Simulation summary

pristine Ir(111), surface Ir atom (bonded to 9 Ir, and to Mo of the adsorbate; 0.1 Å above the adsorbate-free surface's top heavy atom) beside the adsorbed product of the step MoO2Cl2 → MoOCl2* + O*, adsorbed at a surface density of 0.98 × 10¹⁴ per cm² by RPBE ΔSCF on r²SCAN+rVV10 geometries (remark: its lab check passed, but had no case like this; the product may have lower forms) -> Ir 4f7/2 BE (vs. E$_F$, one-point calibration to experiment) 60.78 eV, binding energy offset of the iridium 4f7/2 photoemission peak from the substrate's own peak -0.03 eV